- BaSrTiRuO6 (F-43m): SevenNet-0 (machine-learned potential) Voigt–Reuss–Hill shear modulus 72.13 GPa, VRH-averaged elastic modulus E 186.9 GPa, maximum zone-centre phonon frequency ω_max of the modelled cell 711.1 1/cm, polycrystalline Poisson's ratio ν (Hill average) 0.296, speed of sound (longitudinal, polycrystalline) 6.396 km/s, polycrystalline shear wave velocity 3.445 km/s
- Hf2ZrNbN3(11-20) surface (R3m), 7.9 Å thick layer: LDA WF 3.11 eV
- KNaLiNiO2 (I-4m2): PET-OMat-S (machine-learned potential) mean atomic volume 15.4 Å³ per atom
- La2SbSe, (11-20) thin film, slab thickness ca. 9 Å, Miller indices {110} referred to the underlying cubic lattice: HSE06 computed band gap 0.00 eV